Calculated properties

- HCl* → Cl* + H* on Si-terminated Mo₃Si(110) with 8.9 C/nm² precoverage, periodic surface cell of 1.35 square nanometres: harmonic transition-state theory on rev-vdW-DF2 (remark: this method missed its lab check on clean surfaces' barriers; the surface itself rearranges; may include a further rebuilding of the surface; any barrier to entering the layer is left out) log10 γ (reaction probability per gas-phase collision with the surface, no blocking by the layer, 300 °C) -0.7
- reaction AlH3(N(CH3)3)* → AlH2(N(CH3)3)* + H* on Al/Sc-terminated Al3Sc(111) precovered with 2.5 (MeCp) per nm², periodic surface cell of 2.03 square nanometres: harmonic transition-state theory on RPBE//rev-vdW-DF2 (remark: the surface itself rearranges; may include a further rebuilding of the surface; may be too fast, as any rise to the separated fragments isn't counted) log10 γ (reaction probability per gas-phase collision with the surface, no blocking by the layer, 300 °C) -13.8
- bond scission in HCOOH* to give HCO* and OH* on Ru(101̄5) with a pre-existing C₂H₅ adlayer of density 5.9 nm⁻², periodic surface cell of 1.35 square nanometres: harmonic transition-state theory on optB88-vdW//rev-vdW-DF2 (remark: the same calculation in rev-vdW-DF2 missed its lab check on clean surfaces' barriers; the layer has a lower arrangement that the search missed; the barrier may be too high, as the path starts above the reactants' lowest state; the layer rearranges into a higher form than its reference, and a lower one may exist; the search may have missed a lower arrangement of the layer; any barrier to entering the layer is left out) log10 γ (reaction probability per gas-phase collision with the surface, no blocking by the layer, 300 °C) -5.7
- the reaction SiH2Cl2* → SiH2Cl* + Cl* on Si-terminated NbSi2(10-12) precovered with 9.1 Cl per nm², 1.53 nm² cell: harmonic transition-state theory on RPBE//rev-vdW-DF2 (remark: the layer has a lower arrangement that the search missed; the surface itself rearranges; counts from the reactant's rearranged layer; the top may be too high, as its layer is in a higher form than the reactant's; the search may have missed a lower arrangement of the layer; may include a further rebuilding of the surface; any barrier to entering the layer is left out; only an estimate, as no saddle converged) log10 γ (reaction probability per gas-phase collision with the surface, no blocking by the layer, 300 °C) -32.9